Computed values

## PtCu6 in R-3m, -3% biaxial strain in the (0001) plane
EAM (force field) results
cell volume per atom: 11.7 Å³ per atom

## BAl2Sb2As in P3m1
DFT-PBEsol results
compression modulus: 62 GPa

## BiInSe in #156
DFT-PBEsol results
E_f: -0.15 eV per atom

## Bi5NiK6 in #59
DFT-PBE results
cell parameter a: 5.578 angstrom
b: 14.92 angstrom
lattice constant c: 11.93 angstrom

## MoNbCrN3 in Imm2
SevenNet-0 (machine-learned potential) results
compression modulus: 258 GPa

## In2SiS in R3m
SevenNet-0 (machine-learned potential) results
lowest zone-centre optic mode frequency (negative when imaginary): 46.97 cm⁻¹

## MoWO6 in #6, +0.75% shear deformation between [100] and [010]
HSE06@PBE results
calculated min. direct gap: 3.904 eV

## AlPO4 in #82
DFT (LDA) results
hole effective mass mh* harmonically averaged over directions: 4.164 m_0